Calculated properties

## amorphous SiO2 with a surface F coverage of 4.1 nm⁻², etch step (*O)2SiF2 + H(g) → (*O)SiF2• + *OH (H• breaking the Si-O back bond, from the O side), site starting with two Si–F bonds (1.56, 1.58 Å) and two Si–O bonds (1.60, 1.61 Å) on one Si, rupture of the 1.61 Å bond, 1.45 nm² per cell
r2SCAN+rVV10 results
remark: one edge is a state of the slab's back; one patch of a glass that a learned potential made; one site of one small amorphous model; the surface is metastable, as it has a lower form
highest occupied level of the slab relative to the vacuum level before reaction: -8.84 eV
E_LUMO − E_vac of the slab before reaction: -2.35 eV

## amorphous HfO2 surface with OH at an areal density of 6.7 nm⁻², surface Hf atom (bonded to 6 O, and to N of the adsorbate; 3.2 Å below the adsorbate-free surface's top heavy atom) beside intact adsorbed HNEt2, areal coverage of 0.84 per square nanometer
r2SCAN ΔSCF on r2SCAN+rVV10 geometries results
remark: its lab check passed, but had no case like this; one small patch, and a learned potential made the glass; less sure for a transition metal in a compound
Hf 4f7/2 binding energy shift relative to the substrate peak: 0.21 eV
Hf 4f7/2 XPS shift due to initial-state effects, measured from the substrate's own peak: 0.16 eV
Hf 4f7/2 final-state shift vs. the substrate line: 0.05 eV